YRu$_{2}$ [Fd$\bar{3}$m], (111) facet by the study of adsorption in BEEF-vdW (on RPBE's structures) → spread of the adsorption energy of N over BEEF-vdW's ensemble 0.29 eV